Computed values

1. Cu3Au-type Pt$_{3}$Sn, Pd$_\text{Sn}$, on 1 of 8 sublattice sites: r2SCAN meta-GGA ΔE$_{sub}$ 1.8 eV
2. La$_{2}$GaN$_{3}$ (#15), (001) slab, 17.8 Å slab: PET-OMat-S (machine-learned potential) surface energy γ 1.1 J/m^2
3. Ag$_{2}$Ta$_{2}$Se$_{5}$S (#8): MS-PBEl density of states within about 0.4 eV of the Fermi energy 0.080 states/eV per atom
4. Cd$_{3}$Hg$_{3}$S$_{4}$Se$_{2}$ (#156), I$_\text{Se}$ (next to 4 Cd), on 1 of 6 sublattice sites: HSE06 hybrid DFT (remark: doubtful: it includes the strain energy of another functional's geometry) ΔE$_{sub}$ 1.0 eV
5. TaNb7N4 (P3m1), neutral Nb-on-Ta antisite, 48-atom cell: optB88-vdW density of states within about 0.4 eV of the Fermi energy 0.435 states/eV per atom
6. Hf$_{5}$ZrP$_{2}$As$_{2}$ (#38): HISS density of states within about 0.4 eV of the Fermi energy 0.321 states/eV per atom, energy of mixing ΔE$_{mix}$ (reference states: Hf$_{3}$PAs and Zr$_{3}$PAs, both in space group Cmcm) 5.524 meV/atom
7. hcp Ni, (10-11) slab, 5.6 Å slab: EAM (force field) surface energy γ 1.8 J/m^2; vs measured: Ni (Fm-3m): mean surface energy = 2.28 J/m² (solid-vapor surface)
8. CuAl$_{4}$ (#166): HISS calculated band gap E$_{g}$ 0.0 eV
9. Bi$_{2}$Si$_{3}$O$_{9}$ (#176): DFT-LDA (remark: doubtful: it includes the strain energy of another functional's geometry) ΔE$_{f}$ -2.6 eV atom⁻¹
10. CaCu$_{2}$Zn$_{2}$ (#139), (100) slab, 8.2 Å slab: HSE06 hybrid DFT (remark: doubtful: it includes the strain energy of another functional's geometry) surface energy γ 0.9 J/m^2
11. SrZnCl$_{4}$ (#88), (001) slab, 10.7 Å slab: DFT (PBEsol) E$_{vac}$ − E$_{CBM}$ 3.1 eV
12. SrPdAgSi$_{2}$ (#119), (100) slab, 6.5 Å slab: DFT (PBEsol) vacuum work function 3.9 eV
13. YNb2Fe2 (I4/mmm), neutral Nb-on-Fe antisite, 25-atom cell, from the pure elements: PET-OMat-S (machine-learned potential) formation energy E$_{f}$ 1.6 eV
14. MgSc2GeO6 (R3), Zr substituting for Sc (site 1 of 2), 1 in 14: r2SCAN meta-GGA ΔE$_{sub}$ 2.4 eV
15. TiIr2 (Cmmm), (010) surface, 17.7 Å film: SCAN+rVV10 (remark: doubtful: it includes the strain energy of another functional's geometry) surface energy γ 3.6 J/m^2
16. Zr$_{2}$TiSi$_{2}$ (#127): r2SCAN meta-GGA mean atomic volume 18 A^3/atom